Computed values

We ran r2SCAN on r2SCAN+rVV10 geometries on a Co atom (bonded to 5 C and Co; one of 2 alike) of intact adsorbed dicobalt hexacarbonyl tert-butylacetylene on fluorinated monoclinic HfO2(-111) with a surface F density of 18.3 × 10¹⁴ cm⁻² (coverage 0.76 per nm²) (remark: the surface is metastable, as it has a lower form; a bond of the surface opens) and found that its net Bader charge of the cobalt atom in the ground state is 0.56 e and its max–min spread in initial-state Co 2p3/2 chemical shifts among like atoms is 0.09 eV.
We ran DFT (r2SCAN) on an extra Co atom in amorphous TiSi2O6 (charge +2, mean over cells' lowest sites) (remark: a learned potential made the glass) and found that its net Bader charge of Co is 1.39 e and its total magnetic moment is 3 μ_B.
We ran DFT (r2SCAN) on interstitial Co in amorphous GeSe (charge 0, mean over cells) (remark: a learned potential made the glass; an electronic state is unsure; charge or spin leaves the guest in some cells) and found that its Bader charge on the cobalt (Co) atom at the migration transition state is 0.60 e, its total magnetisation at the diffusion saddle point is 2 μ_B, its first-neighbor distance of Co at the saddle point for migration is 2.35 Å and its E_strain(TS) of the amorphous host, migration is 1.27 eV.
When a surface Co atom (bonded to 9 Co, and to Si of the adsorbate; level with the adsorbate-free surface's top heavy atom; one of 2 alike) beside the adsorbed product of the step SiH2Cl* → SiH2* + Cl* (earlier: SiH2Cl2 dissociates at its bond to Cl) on bare Co(0001) surface (coverage 1.19 per nm²) is calculated with r2SCAN on r2SCAN+rVV10 geometries (remark: the product may have lower forms), the net Bader charge of the cobalt atom in the ground state is -0.18 e, the Co Bader charge (core-hole state, incl. hole charge) is -0.25 e, the ground-state local spin moment of Co is 1.59 μ_B and the local spin moment ms(Co) with the core hole present is 0.35 μ_B.